Crystal & Space group & Case & Functional & Remark & Result \\
\hline
C & Fd-3m & substitutional Mg atom (MgC), charge +1, 3 unpaired electrons, no free-carrier scattering, 1e20 defects/cm³ & PBEsol (partly with r2SCAN force constants) + T-matrix and Boltzmann transport & the same calculation in r2SCAN missed its lab check on dopants that give free carriers; leaves out scattering by the defect's spin or reorientation; from a small supercell, whose images affect the defect strongly & mean rate of pure mass-difference scattering of phonons by defects at 4 THz 0.050 ns⁻¹; mean rate of pure mass-difference scattering of phonons by defects at 6 THz 0.29 ns⁻¹; mean rate of pure mass-difference scattering of phonons by defects at 8 THz 1.1 ns⁻¹; mean rate of pure mass-difference scattering of phonons by defects at 12 THz 11 ns⁻¹; mean rate of pure mass-difference scattering of phonons by defects at 16 THz 64 ns⁻¹; mean rate of pure mass-difference scattering of phonons by defects at 24 THz 46 ns⁻¹ \\
ZnInGaO4 & R3m & Ge replacing Zn (GeZn), ordered model, charge +2, no free-carrier scattering, 1e20 defects/cm³ & HSE06 (partly with r2SCAN force constants) + T-matrix and Boltzmann transport & the same calculation in r2SCAN missed its lab check on dopants that give free carriers; the real, disordered material conducts heat much less well & mean rate of pure mass-difference scattering of phonons by defects at 0.5 THz 5.9e-05 ns⁻¹; mean rate of pure mass-difference scattering of phonons by defects at 1 THz 0.0010 ns⁻¹; mean rate of pure mass-difference scattering of phonons by defects at 1.5 THz 0.0059 ns⁻¹; mean rate of pure mass-difference scattering of phonons by defects at 2 THz 0.025 ns⁻¹; mean rate of pure mass-difference scattering of phonons by defects at 3 THz 0.36 ns⁻¹; mean rate of pure mass-difference scattering of phonons by defects at 4 THz 1.7 ns⁻¹ \\
GaN & - & W replacing Ga (WGa), charge +3, no free-carrier scattering, 1e20 defects/cm³ & r2SCAN + T-matrix and Boltzmann transport & this method missed its lab check on dopants that give free carriers & mean rate of pure mass-difference scattering of phonons by defects at 1 THz 0.14 ns⁻¹; mean rate of pure mass-difference scattering of phonons by defects at 1.5 THz 0.86 ns⁻¹; mean rate of pure mass-difference scattering of phonons by defects at 2 THz 3.9 ns⁻¹; mean rate of pure mass-difference scattering of phonons by defects at 3 THz 73 ns⁻¹; mean rate of pure mass-difference scattering of phonons by defects at 4 THz 81 ns⁻¹; mean rate of pure mass-difference scattering of phonons by defects at 6 THz 32 ns⁻¹ \\
3C-SiC & F-43m & Al replacing C (AlC), charge +3, 2 unpaired electrons, Al relaxed off the site, like an interstitial beside a vacancy, no free-carrier scattering, 1e20 defects/cm³ & HSE06 (partly with r2SCAN force constants) + T-matrix and Boltzmann transport & the same calculation in r2SCAN missed its lab check on dopants that give free carriers; leaves out scattering by the defect's spin or reorientation; from a small supercell, whose images affect the defect strongly & mean rate of pure mass-difference scattering of phonons by defects at 2 THz 0.019 ns⁻¹; mean rate of pure mass-difference scattering of phonons by defects at 3 THz 0.11 ns⁻¹; mean rate of pure mass-difference scattering of phonons by defects at 4 THz 0.38 ns⁻¹; mean rate of pure mass-difference scattering of phonons by defects at 6 THz 2.8 ns⁻¹; mean rate of pure mass-difference scattering of phonons by defects at 8 THz 15 ns⁻¹; mean rate of pure mass-difference scattering of phonons by defects at 12 THz 11 ns⁻¹ \\
zinc-blende GeSi & F-43m & Ga on Si's site, ordered model, charge -1, no free-carrier scattering, 1e20 defects/cm³ & r2SCAN + T-matrix and Boltzmann transport & this method missed its lab check on dopants that give free carriers; the real, disordered material conducts heat much less well & mean rate of pure mass-difference scattering of phonons by defects at 0.5 THz 0.0032 ns⁻¹; mean rate of pure mass-difference scattering of phonons by defects at 1 THz 0.058 ns⁻¹; mean rate of pure mass-difference scattering of phonons by defects at 1.5 THz 0.38 ns⁻¹; mean rate of pure mass-difference scattering of phonons by defects at 2 THz 2.0 ns⁻¹; mean rate of pure mass-difference scattering of phonons by defects at 3 THz 19 ns⁻¹; mean rate of pure mass-difference scattering of phonons by defects at 4 THz 10 ns⁻¹ \\
cubic BAs & F-43m & Al on B's site, neutral, 1e20 defects/cm³ & r2SCAN + T-matrix and Boltzmann transport & this method missed its lab check & mean rate of pure mass-difference scattering of phonons by defects at 1.5 THz 0.011 ns⁻¹; mean rate of pure mass-difference scattering of phonons by defects at 2 THz 0.036 ns⁻¹; mean rate of pure mass-difference scattering of phonons by defects at 3 THz 0.23 ns⁻¹; mean rate of pure mass-difference scattering of phonons by defects at 4 THz 1.2 ns⁻¹; mean rate of pure mass-difference scattering of phonons by defects at 6 THz 2.8 ns⁻¹; mean rate of pure mass-difference scattering of phonons by defects at 8 THz 0.69 ns⁻¹ \\
GaAs & - & Si replacing Ga (SiGa), charge +1, no free-carrier scattering, 1e20 defects/cm³ & HSE06 (partly with r2SCAN force constants) + T-matrix and Boltzmann transport & the same calculation in r2SCAN missed its lab check on dopants that give free carriers & mean rate of pure mass-difference scattering of phonons by defects at 0.5 THz 0.0037 ns⁻¹; mean rate of pure mass-difference scattering of phonons by defects at 1 THz 0.066 ns⁻¹; mean rate of pure mass-difference scattering of phonons by defects at 1.5 THz 0.42 ns⁻¹; mean rate of pure mass-difference scattering of phonons by defects at 2 THz 2.6 ns⁻¹; mean rate of pure mass-difference scattering of phonons by defects at 3 THz 21 ns⁻¹; mean rate of pure mass-difference scattering of phonons by defects at 4 THz 4.3 ns⁻¹ \\
MgO & - & H replacing O (HO), charge +1, no free-carrier scattering, 1e20 defects/cm³ & r2SCAN + T-matrix and Boltzmann transport & this method missed its lab check on dopants that give free carriers & mean rate of pure mass-difference scattering of phonons by defects at 2 THz 0.029 ns⁻¹; mean rate of pure mass-difference scattering of phonons by defects at 3 THz 0.13 ns⁻¹; mean rate of pure mass-difference scattering of phonons by defects at 4 THz 0.37 ns⁻¹; mean rate of pure mass-difference scattering of phonons by defects at 6 THz 1.2 ns⁻¹; mean rate of pure mass-difference scattering of phonons by defects at 8 THz 1.5 ns⁻¹; mean rate of pure mass-difference scattering of phonons by defects at 12 THz 15 ns⁻¹ \\
AlAs & - & Sb replacing Al (SbAl), charge +2, no free-carrier scattering, 1e20 defects/cm³ & PBEsol (partly with r2SCAN force constants) + T-matrix and Boltzmann transport & the same calculation in r2SCAN missed its lab check on dopants that give free carriers; from a small supercell, whose images affect the defect strongly & mean rate of pure mass-difference scattering of phonons by defects at 0.5 THz 0.034 ns⁻¹; mean rate of pure mass-difference scattering of phonons by defects at 1 THz 0.81 ns⁻¹; mean rate of pure mass-difference scattering of phonons by defects at 1.5 THz 10 ns⁻¹; mean rate of pure mass-difference scattering of phonons by defects at 2 THz 85 ns⁻¹; mean rate of pure mass-difference scattering of phonons by defects at 3 THz 28 ns⁻¹; mean rate of pure mass-difference scattering of phonons by defects at 4 THz 24 ns⁻¹ \\
cubic BN & - & Ti replacing B (TiB), charge +1, no free-carrier scattering, 1e20 defects/cm³ & PBEsol (partly with r2SCAN force constants) + T-matrix and Boltzmann transport & the same calculation in r2SCAN missed its lab check on dopants that give free carriers; from a small supercell, whose images affect the defect strongly & mean rate of pure mass-difference scattering of phonons by defects at 3 THz 0.24 ns⁻¹; mean rate of pure mass-difference scattering of phonons by defects at 4 THz 0.87 ns⁻¹; mean rate of pure mass-difference scattering of phonons by defects at 6 THz 7.2 ns⁻¹; mean rate of pure mass-difference scattering of phonons by defects at 8 THz 56 ns⁻¹; mean rate of pure mass-difference scattering of phonons by defects at 12 THz 180 ns⁻¹; mean rate of pure mass-difference scattering of phonons by defects at 16 THz 74 ns⁻¹ \\
baddeleyite-type HfO2 & - & Sn replacing Hf (SnHf), neutral, 1e20 defects/cm³ & r2SCAN + T-matrix and Boltzmann transport & this method missed its lab check; the host's anharmonic force constants fit less well than usual & mean rate of pure mass-difference scattering of phonons by defects at 1.5 THz 0.13 ns⁻¹; mean rate of pure mass-difference scattering of phonons by defects at 2 THz 0.47 ns⁻¹; mean rate of pure mass-difference scattering of phonons by defects at 3 THz 3.5 ns⁻¹; mean rate of pure mass-difference scattering of phonons by defects at 4 THz 15 ns⁻¹; mean rate of pure mass-difference scattering of phonons by defects at 6 THz 24 ns⁻¹; mean rate of pure mass-difference scattering of phonons by defects at 8 THz 31 ns⁻¹ \\
AlN & - & Ru replacing Al (RuAl), charge +1, no free-carrier scattering, 1e20 defects/cm³ & PBEsol (partly with r2SCAN force constants) + T-matrix and Boltzmann transport & the same calculation in r2SCAN missed its lab check on dopants that give free carriers; from a small supercell, whose images affect the defect strongly & mean rate of pure mass-difference scattering of phonons by defects at 2 THz 1.4 ns⁻¹; mean rate of pure mass-difference scattering of phonons by defects at 3 THz 12 ns⁻¹; mean rate of pure mass-difference scattering of phonons by defects at 4 THz 91 ns⁻¹; mean rate of pure mass-difference scattering of phonons by defects at 6 THz 130 ns⁻¹; mean rate of pure mass-difference scattering of phonons by defects at 8 THz 64 ns⁻¹; mean rate of pure mass-difference scattering of phonons by defects at 12 THz 61 ns⁻¹ \\
InAs & - & S replacing As (SAs), charge +1, no free-carrier scattering, 1e20 defects/cm³ & PBEsol (partly with r2SCAN force constants) + T-matrix and Boltzmann transport & the same calculation in r2SCAN missed its lab check on dopants that give free carriers; the host's gap nearly or wholly closes in this functional & mean rate of pure mass-difference scattering of phonons by defects at 0.5 THz 0.010 ns⁻¹; mean rate of pure mass-difference scattering of phonons by defects at 1 THz 0.26 ns⁻¹; mean rate of pure mass-difference scattering of phonons by defects at 1.5 THz 4.0 ns⁻¹; mean rate of pure mass-difference scattering of phonons by defects at 2 THz 4.1 ns⁻¹ \\
β-Ga2O3 & C2/m & Cl replacing O (ClO), threefold (two octahedral Ga neighbors) O site, charge +1, no free-carrier scattering, 1e20 defects/cm³ & r2SCAN + T-matrix and Boltzmann transport & this method missed its lab check on dopants that give free carriers & mean rate of pure mass-difference scattering of phonons by defects at 1.5 THz 0.031 ns⁻¹; mean rate of pure mass-difference scattering of phonons by defects at 2 THz 0.11 ns⁻¹; mean rate of pure mass-difference scattering of phonons by defects at 3 THz 0.49 ns⁻¹; mean rate of pure mass-difference scattering of phonons by defects at 4 THz 5.1 ns⁻¹; mean rate of pure mass-difference scattering of phonons by defects at 6 THz 16 ns⁻¹ \\
β-Si3N4 & P6_3/m & Cr replacing Si (CrSi), neutral, 2 unpaired electrons, 1e20 defects/cm³ & HSE06 (partly with r2SCAN force constants) + T-matrix and Boltzmann transport & the same calculation in r2SCAN missed its lab check; leaves out scattering by the defect's spin or reorientation; this method makes the pure crystal's conductivity far too high & mean rate of pure mass-difference scattering of phonons by defects at 2 THz 0.10 ns⁻¹; mean rate of pure mass-difference scattering of phonons by defects at 3 THz 0.75 ns⁻¹; mean rate of pure mass-difference scattering of phonons by defects at 4 THz 2.1 ns⁻¹; mean rate of pure mass-difference scattering of phonons by defects at 6 THz 20 ns⁻¹; mean rate of pure mass-difference scattering of phonons by defects at 8 THz 37 ns⁻¹; mean rate of pure mass-difference scattering of phonons by defects at 12 THz 29 ns⁻¹ \\
α-Al2O3 & - & W replacing Al (WAl), neutral, 3 unpaired electrons, 1e20 defects/cm³ & r2SCAN + T-matrix and Boltzmann transport & this method missed its lab check; leaves out scattering by the defect's spin or reorientation & mean rate of pure mass-difference scattering of phonons by defects at 2 THz 4.2 ns⁻¹; mean rate of pure mass-difference scattering of phonons by defects at 3 THz 66 ns⁻¹; mean rate of pure mass-difference scattering of phonons by defects at 4 THz 570 ns⁻¹; mean rate of pure mass-difference scattering of phonons by defects at 6 THz 87 ns⁻¹; mean rate of pure mass-difference scattering of phonons by defects at 8 THz 70 ns⁻¹; mean rate of pure mass-difference scattering of phonons by defects at 12 THz 43 ns⁻¹ \\
bixbyite In2O3 & - & Cl replacing O (ClO), charge +1, no free-carrier scattering, 1e20 defects/cm³ & HSE06 (partly with r2SCAN force constants) + T-matrix and Boltzmann transport & the same calculation in r2SCAN missed its lab check on dopants that give free carriers & mean rate of pure mass-difference scattering of phonons by defects at 0.5 THz 0.00042 ns⁻¹; mean rate of pure mass-difference scattering of phonons by defects at 1 THz 0.0064 ns⁻¹; mean rate of pure mass-difference scattering of phonons by defects at 1.5 THz 0.032 ns⁻¹; mean rate of pure mass-difference scattering of phonons by defects at 2 THz 0.10 ns⁻¹; mean rate of pure mass-difference scattering of phonons by defects at 3 THz 0.41 ns⁻¹; mean rate of pure mass-difference scattering of phonons by defects at 4 THz 0.52 ns⁻¹ \\
zinc-blende BP & F-43m & Sn replacing P (SnP), charge -1, no free-carrier scattering, 1e20 defects/cm³ & HSE06 (partly with r2SCAN force constants) + T-matrix and Boltzmann transport & the same calculation in r2SCAN missed its lab check on dopants that give free carriers & mean rate of pure mass-difference scattering of phonons by defects at 1.5 THz 0.31 ns⁻¹; mean rate of pure mass-difference scattering of phonons by defects at 2 THz 1.2 ns⁻¹; mean rate of pure mass-difference scattering of phonons by defects at 3 THz 9.9 ns⁻¹; mean rate of pure mass-difference scattering of phonons by defects at 4 THz 88 ns⁻¹; mean rate of pure mass-difference scattering of phonons by defects at 6 THz 180 ns⁻¹; mean rate of pure mass-difference scattering of phonons by defects at 8 THz 80 ns⁻¹ \\
zinc-blende InP & - & Er on In's site, neutral, 1e20 defects/cm³ & r2SCAN + T-matrix and Boltzmann transport & this method missed its lab check & mean rate of pure mass-difference scattering of phonons by defects at 0.5 THz 0.012 ns⁻¹; mean rate of pure mass-difference scattering of phonons by defects at 1 THz 0.32 ns⁻¹; mean rate of pure mass-difference scattering of phonons by defects at 1.5 THz 6.6 ns⁻¹; mean rate of pure mass-difference scattering of phonons by defects at 2 THz 16 ns⁻¹; mean rate of pure mass-difference scattering of phonons by defects at 3 THz 8.6 ns⁻¹ \\
zinc-blende ZnSe & F-43m & B on Zn's site, charge +1, no free-carrier scattering, 1e20 defects/cm³ & r2SCAN + T-matrix and Boltzmann transport & this method missed its lab check on dopants that give free carriers & mean rate of pure mass-difference scattering of phonons by defects at 0.5 THz 0.012 ns⁻¹; mean rate of pure mass-difference scattering of phonons by defects at 1 THz 0.23 ns⁻¹; mean rate of pure mass-difference scattering of phonons by defects at 1.5 THz 1.6 ns⁻¹; mean rate of pure mass-difference scattering of phonons by defects at 2 THz 8.9 ns⁻¹; mean rate of pure mass-difference scattering of phonons by defects at 3 THz 47 ns⁻¹ \\
ZnO & - & Al replacing Zn (AlZn), charge +1, no free-carrier scattering, 1e20 defects/cm³ & PBEsol (partly with r2SCAN force constants) + T-matrix and Boltzmann transport & the same calculation in r2SCAN missed its lab check on dopants that give free carriers; the longest shear waves are probably too slow & mean rate of pure mass-difference scattering of phonons by defects at 0.5 THz 0.0043 ns⁻¹; mean rate of pure mass-difference scattering of phonons by defects at 1 THz 0.062 ns⁻¹ \\
GaP & - & Zn replacing Ga (ZnGa), charge -1, no free-carrier scattering, 1e20 defects/cm³ & r2SCAN + T-matrix and Boltzmann transport & this method missed its lab check on dopants that give free carriers & mean rate of pure mass-difference scattering of phonons by defects at 0.5 THz 3.6e-05 ns⁻¹; mean rate of pure mass-difference scattering of phonons by defects at 1 THz 0.00064 ns⁻¹; mean rate of pure mass-difference scattering of phonons by defects at 1.5 THz 0.0040 ns⁻¹; mean rate of pure mass-difference scattering of phonons by defects at 2 THz 0.019 ns⁻¹; mean rate of pure mass-difference scattering of phonons by defects at 3 THz 0.32 ns⁻¹ \\
rutile SnO2 & P4_2/mnm & Ga replacing Sn (GaSn), charge -1, no free-carrier scattering, 1e20 defects/cm³ & PBEsol (partly with r2SCAN force constants) + T-matrix and Boltzmann transport & the same calculation in r2SCAN missed its lab check on dopants that give free carriers & mean rate of pure mass-difference scattering of phonons by defects at 1.5 THz 0.16 ns⁻¹; mean rate of pure mass-difference scattering of phonons by defects at 2 THz 0.58 ns⁻¹; mean rate of pure mass-difference scattering of phonons by defects at 3 THz 5.0 ns⁻¹; mean rate of pure mass-difference scattering of phonons by defects at 4 THz 20 ns⁻¹; mean rate of pure mass-difference scattering of phonons by defects at 6 THz 20 ns⁻¹; mean rate of pure mass-difference scattering of phonons by defects at 8 THz 34 ns⁻¹ \\
zinc-blende AlP & - & Mo replacing Al (MoAl), charge +1, 2 unpaired electrons, no free-carrier scattering, 1e20 defects/cm³ & r2SCAN + T-matrix and Boltzmann transport & this method missed its lab check on dopants that give free carriers; leaves out scattering by the defect's spin or reorientation & mean rate of pure mass-difference scattering of phonons by defects at 1 THz 0.26 ns⁻¹; mean rate of pure mass-difference scattering of phonons by defects at 1.5 THz 1.8 ns⁻¹; mean rate of pure mass-difference scattering of phonons by defects at 2 THz 10 ns⁻¹; mean rate of pure mass-difference scattering of phonons by defects at 3 THz 190 ns⁻¹; mean rate of pure mass-difference scattering of phonons by defects at 4 THz 76 ns⁻¹; mean rate of pure mass-difference scattering of phonons by defects at 6 THz 50 ns⁻¹ \\
rutile GeO2 & P42/mnm & Sb on Ge's site, charge +1, no free-carrier scattering, 1e20 defects/cm³ & r2SCAN + T-matrix and Boltzmann transport & this method missed its lab check on dopants that give free carriers & mean rate of pure mass-difference scattering of phonons by defects at 1.5 THz 0.079 ns⁻¹; mean rate of pure mass-difference scattering of phonons by defects at 2 THz 0.28 ns⁻¹; mean rate of pure mass-difference scattering of phonons by defects at 3 THz 2.2 ns⁻¹; mean rate of pure mass-difference scattering of phonons by defects at 4 THz 18 ns⁻¹; mean rate of pure mass-difference scattering of phonons by defects at 6 THz 28 ns⁻¹; mean rate of pure mass-difference scattering of phonons by defects at 8 THz 17 ns⁻¹ \\
Si & - & substitutional I atom (ISi), charge +1, no free-carrier scattering, 1e20 defects/cm³ & HSE06 (partly with r2SCAN force constants) + T-matrix and Boltzmann transport & the same calculation in r2SCAN missed its lab check on dopants that give free carriers; rough, as its electronic state depends on the k-points & mean rate of pure mass-difference scattering of phonons by defects at 1 THz 0.39 ns⁻¹; mean rate of pure mass-difference scattering of phonons by defects at 1.5 THz 2.7 ns⁻¹; mean rate of pure mass-difference scattering of phonons by defects at 2 THz 16 ns⁻¹; mean rate of pure mass-difference scattering of phonons by defects at 3 THz 330 ns⁻¹; mean rate of pure mass-difference scattering of phonons by defects at 4 THz 87 ns⁻¹; mean rate of pure mass-difference scattering of phonons by defects at 6 THz 63 ns⁻¹ \\